reaction Rh(MeCp)(chd)* → Rh(chd)* + (MeCp)* on Rh(211) precovered with 1.7 (MeCp) per nm², 1.78 nm² cell, chd: 1,3-cyclohexadiene by harmonic transition-state theory on RPBE//rev-vdW-DF2 (remark: the layer has a lower arrangement that the search missed; the barrier may be far too high, as the top wasn't joined to the reactant; no saddle, as the path falls straight to the products; may be too fast, as any rise to the separated fragments isn't counted) → log10(sr) at 300 °C, with sr the reactive sticking coefficient without blocking by the layer -20.4